Computed values

compound, space group, case, method, remark, result
Pb2Sb2O4IBr, Pm, -, r2SCAN+rVV10, -, directional harmonic mean hole mass ⟨1/m_h*⟩⁻¹ 1.167 m₀; mixing energy relative to PbSbO2I and PbSbO2Br in the P21/m structure 4.178 meV atom⁻¹
Li2ZnSiS2Te2, C2, -, r2SCAN, -, directional harmonic mean hole mass ⟨1/m_h*⟩⁻¹ 1.275 m₀
Li2LaAlO4, I-42m, -, r2SCAN, doubtful, directional harmonic mean hole mass ⟨1/m_h*⟩⁻¹ 2.938 m₀
Ti3Pt3Ge2C, I-4m2, -, TASK, -, directional harmonic mean hole mass ⟨1/m_h*⟩⁻¹ 0.506 m₀
CaSc2ZrO6, R-3, -, vdW-DF-cx+U+SOC, -, directional harmonic mean hole mass ⟨1/m_h*⟩⁻¹ 2.918 m₀
Ta2NbSe6H3, Cm, -, rev-vdW-DF2, -, directional harmonic mean hole mass ⟨1/m_h*⟩⁻¹ 1.185 m₀; mixing energy relative to TaSe2H and NbSe2H in the R3m structure -0.673 meV atom⁻¹
BeMg2ZnS4, P-42m, -, PBEsol, doubtful, directional harmonic mean hole mass ⟨1/m_h*⟩⁻¹ 0.611 m₀
Mg2CdZnO4, Pmmm, -, SG4, -, directional harmonic mean hole mass ⟨1/m_h*⟩⁻¹ 0.829 m₀
Hf2TiSe4S2, P-1, -, optB88-vdW, doubtful: the gap is so narrow that the bands may be inverted, directional harmonic mean hole mass ⟨1/m_h*⟩⁻¹ 0.304 m₀
Cs2TeCl4Br2, I4/mmm, -, r2SCAN+D3(BJ)-ATM, -, directional harmonic mean hole mass ⟨1/m_h*⟩⁻¹ 1.404 m₀
ordered Mg0.5Zn0.5O, R3m, -1% (0001) biaxial strain, PBEsol, doubtful, directional harmonic mean hole mass ⟨1/m_h*⟩⁻¹ 0.720 m₀
boron subphosphide, R-3m, at 15 GPa, r2SCAN, doubtful, directional harmonic mean hole mass ⟨1/m_h*⟩⁻¹ 0.677 m₀
ordered KTe0.5Se1.5, Cc, -, PBEsol, doubtful, directional harmonic mean hole mass ⟨1/m_h*⟩⁻¹ 1.616 m₀
ordered SrSe0.8Te0.2, I4/m, -, LDA, -, directional harmonic mean hole mass ⟨1/m_h*⟩⁻¹ 0.389 m₀
Ga4CO4, I-4, -, PBEsol, doubtful, directional harmonic mean hole mass ⟨1/m_h*⟩⁻¹ 0.969 m₀
ScGaAl2N4, Pmm2, -, WC, doubtful, directional harmonic mean hole mass ⟨1/m_h*⟩⁻¹ 2.041 m₀